{"formula": "In3GaS6", "sg": "R3", "case": "-3% biaxial strain in the (0001) plane", "xc": "PBEsol", "volume per atom [Å^3/atom]": 20.2}